Calculated properties

r²SCAN+rVV10 predicts that a single Zr adatom at a type-A step edge (square microfacet) of Ag(111) (remark: the adatom is metastable, as it's lower once it enters or rearranges the surface; functionals disagree on its spin) has a shortest distance to an Ag atom at the bottom of the step of 2.79 Å, a Bader partial charge at the base of the step of 1.19 e and a Hirshfeld spin moment, absolute value, at the step's foot of 1.38 Bohr magnetons.